Simulation summary

* gaseous AlCl(OtBu)⁺, singlet, rearranged, cation of: (tert-butoxo)chloroaluminium: ωB97X-D3(BJ) zero-point vibrational energy (ZPVE) 3.483 eV
* gaseous SnMe3(NMe2)⁻, doublet, anion of: (dimethylamido)trimethyltin: ωB97X-D3(BJ) (remark: the ion is at best metastable) zero-point vibrational energy (ZPVE) 5.055 eV